Computed values

We ran LAK on r2SCAN geometries on an In atom (bonded to 6 O; 3.29 Å from the defect) at an O vacancy (charge +2; the missing O was bonded to 3 In and 1 Zn; nearest metals Zn at 2.0 Å, In at 2.4 Å, In at 2.5 Å, In at 2.6 Å and In at 3.3 Å) in amorphous oxide of In and Zn in the atomic ratio 2:1 (remark: such values missed their lab check, which had only other elements; a learned potential made the glass) and found that its indium-115 quadrupolar coupling C_Q is -94 MHz.
When an In atom (bonded to 6 O; to 5 O without the defect; 3.12 Å from the defect) at interstitial H (charge -1; as a hydroxyl; nearest metals Zn at 2.4 Å, Zn at 2.4 Å, Zn at 2.5 Å, In at 2.5 Å and In at 3.1 Å) in amorphous oxide of In and Zn in the atomic ratio 5:1 is calculated with HSE06 on r2SCAN geometries (remark: such values missed their lab check, which had only other elements; a learned potential made the glass; metals trap two of the electrons, and in HSE06 such forms are almost never as stable as charge +1; includes a lasting rearrangement of the glass), the indium-115 quadrupolar coupling C_Q is -294 MHz.
When an In atom (bonded to 5 O; to 6 O without the defect; 2.24 Å from the defect) at an O vacancy (charge 0; the missing O was bonded to 3 In; nearest metals In at 1.7 Å, In at 2.0 Å, In at 2.2 Å, In at 3.2 Å and In at 3.3 Å) in amorphous oxide of In and Ga in the atomic ratio 2:1 is calculated with LAK on r2SCAN geometries (remark: such values missed their lab check, which had only other elements; a learned potential made the glass; the sign means little, as η is near 1), the indium-115 quadrupolar coupling C_Q is -222 MHz.
When an In atom (bonded to 6 O at 2.11 to 2.33 Å) in amorphous In-Ga-Zn-O (In:Ga:Zn = 4:1:1) (defect-free, quenched sample 5) is calculated with r2SCAN with semicore states (remark: such values missed their lab check, which had only other elements; a learned potential made the glass; the sign means little, as η is near 1), the indium-115 quadrupolar coupling C_Q is -99 MHz.
When an In atom (bonded to 6 O at 2.08 to 2.34 Å) in amorphous In-Ga-Zn oxide (In:Ga:Zn = 10:1:1) (defect-free, quenched sample 6) is calculated with r2SCAN with semicore states (remark: such values missed their lab check, which had only other elements; a learned potential made the glass), the indium-115 quadrupolar coupling C_Q is -233 MHz.
We ran HSE06 on r2SCAN geometries on an In atom (bonded to 5 O and 1 H; to 6 O without the defect; 2.10 Å from the defect) at an O vacancy with one H 2.6 Å away (charge -1; as H on metal; the missing O was bonded to 2 In and 1 Zn; the metals nearest to the vacant site are In at 1.5 Å, In at 1.9 Å, Zn at 3.3 Å, Zn at 3.4 Å and Zn at 3.5 Å) in amorphous InGaZnO4 of low density (5.53 g/cm³) (remark: such values missed their lab check, which had only other elements; a learned potential made the glass; the structure isn't a minimum in HSE06; metals trap two of the electrons, and in HSE06 such forms are almost never as stable as charge +1) and found that its indium-115 quadrupolar coupling C_Q is 157 MHz.
When an In atom (bonded to 5 O; to 6 O without the defect; 3.84 Å from the defect) at an O vacancy with one H 2.1 Å away (charge -1; as H on metal; the missing O was bonded to 2 In and 1 Ga; the metals nearest to the vacant site are Ga at 1.5 Å, In at 1.7 Å, In at 2.3 Å, Ga at 3.8 Å and In at 3.9 Å) in amorphous In-Ga-Zn-O (In:Ga:Zn = 2:1:1) is calculated with r2SCAN (remark: such values missed their lab check, which had only other elements; a learned potential made the glass; metals trap two of the electrons, and in HSE06 such forms are almost never as stable as charge +1), the indium-115 quadrupolar coupling C_Q is 270 MHz and the η (EFG) is 0.26.
We ran HSE06 on r2SCAN geometries on an In atom (bonded to 6 O; 3.70 Å from the defect) at an O vacancy holding two H (charge 0; as two H on metals; the missing O was bonded to 1 In, 1 Ga and 1 Zn; nearest metals Ga at 1.8 Å, Zn at 1.9 Å, In at 2.2 Å, Ga at 3.2 Å and Ga at 3.5 Å) in amorphous In-Ga-Zn-O (In:Ga:Zn = 3:2:1) (remark: such values missed their lab check, which had only other elements; a learned potential made the glass; the sign means little, as η is near 1) and found that its indium-115 quadrupolar coupling C_Q is 245 MHz.
When an In atom (bonded to 6 O at 2.09 to 2.29 Å) in amorphous oxide of In and Ga in the atomic ratio 1:1 (defect-free, quenched sample 8) is calculated with r2SCAN with semicore states (remark: such values missed their lab check, which had only other elements; a learned potential made the glass), the indium-115 quadrupolar coupling C_Q is -148 MHz.
We ran LAK on r2SCAN geometries on an In atom (bonded to 4 O; 3.65 Å from the defect) at an O vacancy with one H 4.0 Å away (charge -1; as H on metal; the missing O was bonded to 2 Ga and 2 Zn; the metals nearest to the vacant site are Ga at 1.3 Å, Zn at 1.8 Å, Zn at 2.0 Å, Zn at 3.1 Å and Ga at 3.6 Å) in amorphous In-Ga-Zn-O (In:Ga:Zn = 1:3:6) (remark: such values missed their lab check, which had only other elements; a learned potential made the glass; metals trap two of the electrons, and in HSE06 such forms are almost never as stable as charge +1; includes a lasting rearrangement of the glass) and found that its indium-115 quadrupolar coupling C_Q is -222 MHz.
We ran LAK on r2SCAN geometries on an In atom (with a share of the trapped electrons; neighbours O at 2.11, 2.14, 2.29 and 2.30 Å; nearest metal Ga at 2.67 Å; 1.62 Å from the defect) at an O vacancy (charge 0; the missing O was bonded to 1 In, 1 Ga and 2 Zn; nearest metals Ga at 1.6 Å, In at 1.6 Å, Zn at 2.7 Å, Zn at 2.9 Å and Ga at 3.1 Å) in amorphous In-Ga-Zn oxide (In:Ga:Zn = 1:1:2) (remark: such values missed their lab check, which had only other elements; a learned potential made the glass) and found that its indium-115 quadrupolar coupling C_Q is 191 MHz and its η (EFG) is 0.61.
When an In atom (bonded to 6 O and 1 H; to 6 O without the defect; 2.15 Å from the defect) at interstitial H (charge -1; as H on metal; nearest metals In at 1.8 Å, In at 2.1 Å, In at 2.3 Å, In at 2.8 Å and In at 3.5 Å) in amorphous oxide of In and Ga in the atomic ratio 3:1 is calculated with LAK on r2SCAN geometries (remark: such values missed their lab check, which had only other elements; a learned potential made the glass; usually not the lowest form at this charge), the indium-115 quadrupolar coupling C_Q is -320 MHz.
When an In atom (bonded to 5 O; to 6 O without the defect; 2.95 Å from the defect) at interstitial H (charge -1; as a hydroxyl; nearest metals In at 2.5 Å, In at 2.6 Å, In at 2.7 Å, In at 2.9 Å and In at 3.0 Å) in amorphous In₂O₃ is calculated with r2SCAN (remark: such values missed their lab check, which had only other elements; a learned potential made the glass; it may ionize in a larger cell; metals trap two of the electrons, and in HSE06 such forms are almost never as stable as charge +1), the indium-115 quadrupolar coupling C_Q is 125 MHz and the η (EFG) is 0.62.
We ran r2SCAN on an In atom (bonded to 5 O; 2.83 Å from the defect) at an O vacancy (charge 0; the missing O was bonded to 4 In; nearest metals In at 1.9 Å, In at 2.3 Å, In at 2.6 Å, In at 2.6 Å and In at 2.8 Å) in amorphous In-Ga-Zn-O (In:Ga:Zn = 3:1:1) (remark: such values missed their lab check, which had only other elements; a learned potential made the glass; it may ionize in a larger cell) and found that its indium-115 quadrupolar coupling C_Q is -240 MHz and its η (EFG) is 0.56.
When an In atom (bonded to 6 O at 2.13 to 2.37 Å) in amorphous In-Ga-Zn-O (In:Ga:Zn = 2:1:2) (defect-free, quenched sample 7) is calculated with LAK on r2SCAN geometries (remark: such values missed their lab check, which had only other elements; a learned potential made the glass), the indium-115 quadrupolar coupling C_Q is 147 MHz.
When an In atom (bonded to 5 O; 3.38 Å from the defect) at interstitial H (charge -1; as H on metal; nearest metals In at 1.8 Å, In at 1.9 Å, Zn at 2.7 Å, Zn at 3.4 Å and In at 3.4 Å) in amorphous In-Ga-Zn oxide (In:Ga:Zn = 5:1:3) is calculated with LAK on r2SCAN geometries (remark: such values missed their lab check, which had only other elements; a learned potential made the glass; usually not the lowest form at this charge; includes a lasting rearrangement of the glass), the indium-115 quadrupolar coupling C_Q is 178 MHz.